Simulation summary

[r²SCAN+rVV10] CuAsTe in Pnma, no. 62 (remark: doubtful: it includes the strain energy of another functional's geometry): E_f = -0.05 eV atom⁻¹
[MACE-MPA-0 (machine-learned potential)] NiTi3Si4 in Pm, no. 6, -4.5% (100) biaxial strain: E(ε) − E(0) = 35.58 meV per atom, direction-averaged in-plane stress σip (positive for tension) = -8.789 GPa
[r2SCAN] Zr2ScKO6 in P4/mmm, no. 123: calculated band gap Eg = 1.99 eV
[revPBE+D3(BJ)] ZnCl2 (zinc dichloride), 2D sheet, strained -1% along both in-plane axes: ionisation energy = 7.65 eV
[LDA] MoSSe in P-6m2, no. 187, +1.5% (0001) biaxial strain: lowest optical phonon frequency at Γ (imaginary shown as negative) = 31.33 1/cm
[PBE+D3(BJ)] SrSbSe2F in P4/nmm, no. 129, -2.4% (001) biaxial strain: relative change in the (001) interplanar spacing = 2.105 %
[PET-OMAD-S (machine-learned potential)] ordered ZnS0.4Te0.6 in R3m, no. 160, -2.25% axial strain in the [1-100] direction: E(ε) − E(0) = 2.722 meV per atom, stress along the uniaxial loading direction (positive for tension) = -1.596 GPa
[PBE] Nb2CAl in R-3m, no. 166: E_f = -0.48 eV atom⁻¹
[PBEsol] Al3GaIn2P6 in Cm, no. 8, -2% axial strain in the [010] direction: V/N = 21.7 Å³/atom
[r2SCAN] gamma-TaNO: minimum first-shell coordination distance d_min of O = 1.914 Å, maximum first-shell bond length around oxygen = 1.978 Å
[r2SCAN] TaC (tantalum monocarbide) in P63/mmc, no. 194 (remark: without LO-TO splitting): highest Γ-point phonon frequency = 705 1/cm
[LDA] hexagonal barium chloride (remark: doubtful: it includes the strain energy of another functional's geometry): total energy with respect to the Pnma structure = 0.91 meV per atom
[r²SCAN+D4] Li4PH in I41/a, no. 88: V/N = 14.2 Å³/atom
[PBE] rock-salt silver(I) chloride in Fm-3m, no. 225, NaCl-type starting structure: a-axis lattice constant = 5.606 Å, mass per unit volume = 5.404 g/cm3, average nearest-neighbour interatomic distance = 2.803 Å, shortest Ag nearest-neighbor distance = 2.803 Å; vs experiment: a = 5.55 Å (298 K), density 5.6 g/cm³ (cerargyrite)
[MACE-MPA-0 (machine-learned potential)] VNb2TaO10 in P-4, no. 81, -2.4% (001) biaxial strain: V/N = 14.1 Å³/atom
[PET-OMat-S (machine-learned potential)] SnAuCuAg in F-43m, no. 216: V/N = 18.1 Å³/atom
[PBE+U] VKOF3 in C2/m, no. 12: net spin moment = 0.00 μB/atom
[PBE+D3(BJ)] MoTaSe4 in P-6m2, no. 187, -2.25% (0001) biaxial strain: electronic density of states near the Fermi level (within about 0.2 eV) = 0.449 states/eV per atom, E(ε) − E(0) = 14.87 meV per atom, direction-averaged in-plane stress σip (positive for tension) = -5.191 GPa
[PBE+D3] PbSnO2 in P4mm, +2% uniaxial strain along [001]: lowest optical phonon frequency at Γ (imaginary shown as negative) = 94.07 1/cm
[PBE] WTiSi4 in F222, no. 22 (remark: doubtful: it includes the strain energy of another functional's geometry): E_f = -0.41 eV atom⁻¹
[LDA] lithium oxybromide antiperovskite: E_f = -1.98 eV atom⁻¹
[r2SCAN] ZrNiKF7 in Cmcm, no. 63: net spin moment = 0.20 μB/atom
[PW91] Na4Cl3Br in P4/mmm: average electron effective mass = 0.35 m₀
[rev-vdW-DF2] ZnSn3O4 in R3m, no. 160, at 0.5 GPa: a-axis lattice constant = 3.731 Å, c-axis lattice parameter = 33.52 Å, mass per unit volume = 5.988 g/cm3, average nearest-neighbour interatomic distance = 2.151 Å, minimum first-shell coordination distance d_min of Zn = 2.012 Å, maximum first-shell bond length around zinc = 2.173 Å
[PBE] AlGaCu2O4 in P-3m1, no. 164: average electron effective mass = 0.53 m₀
[PBE+rVV10L] CdSrCuO3 in Imm2: electronic density of states near the Fermi level (within about 0.2 eV) = 0.122 states/eV per atom
[PET-OMat-S (machine-learned potential)] β-silicon nitride, -1.5% axial strain in the [0001] direction: E(ε) − E(0) = 3.560 meV per atom, stress along the uniaxial loading direction (positive for tension) = -7.286 GPa
[PBE+U] Ba2SrV2O8 in R3m: V/N = 15.8 Å³/atom
[PET-OMAD-S (machine-learned potential)] ordered Ta0.5Nb0.5N in P-6m2, no. 187: bulk elastic modulus = 305 GPa
[r2SCAN] ZrGeSi2O8 in P3, no. 143: average electron effective mass = 0.64 m₀
[PET-MAD-S 1.6 (machine-learned potential)] ZrCuSi2 in P4/nmm, -2% biaxial strain in the (001) plane: E(ε) − E(0) = 9.217 meV per atom, direction-averaged in-plane stress σip (positive for tension) = -4.979 GPa
[MACE-MPA-0+D3(BJ) (machine-learned potential)] ZrHf2Si3N8 in P1, no. 1, -1% (010) biaxial strain: V/N = 11.3 Å³/atom